Computed values

At the r2SCAN level, In3AlPNSb2 (Pm) shows an average volume per atom of 25.0 Å³/atom. According to r2SCAN, ordered Sc0.25In0.25Al0.5N (P-4m2) has a calculated E_gap of 2.38 eV. According to PBEsol, LiMgTlO3 (Imm2) has a θD from the mean sound velocity of 380.0 K. At the PBEsol level, PNO (Cc) shows a softest optical mode frequency at q = 0 (negative if unstable) of 209.6 1/cm, a κl,avg (300 K) of 45.65 W/(m·K) and an average κL at room temperature (isotopically pure) of 45.70 W/(m·K). At the HSE06 level, BeCuAgGeS4 (I-4) shows a formation energy from the elements of -0.53 eV atom⁻¹. At the r²SCAN+D3(BJ) level, Pb2CdI6 (P-31m) (biaxially strained by -2.25% in the (0001) plane) shows a softest optical mode frequency at q = 0 (negative if unstable) of 20.58 1/cm. At the PBEsol+D3(BJ) level, NaH2I (P21/m) shows an average volume per atom of 21.2 Å³/atom. At the r2SCAN level, Al3PSb2 (P3m1) (+1.6% uniaxial strain along [0001]) shows a softest optical mode frequency at q = 0 (negative if unstable) of 39.04 1/cm, a κl,avg (300 K) of 24.69 W/(m·K), a lattice thermal conductivity κ⊥ (normal to c) at room temperature of 28.50 W/(m·K) and an average κL at room temperature (isotopically pure) of 25.20 W/(m·K). At the rSCAN level, Ba2RuGaO6 (Fm-3m) (remark: not the ground state) shows a hole conductivity effective mass (directional harmonic mean) of 2.219 m_e and a highest spin moment of any atom of 1.937 Bohr magnetons. At the TPSS level, Na2GeTeO6 (R-3) (remark: doubtful: it includes the strain energy of another functional's geometry) shows a formation energy from the elements of -1.44 eV atom⁻¹. According to HSE06+D3, Al2Se3 (R-3m) has a calculated E_gap of 1.16 eV. Measurements on Al2Se3 (α) find a band gap of 3.1 eV. According to BEEF-vdW, FeCoAl2 (Fm-3m) (at 5 GPa) has an average volume per atom of 11.4 Å³/atom.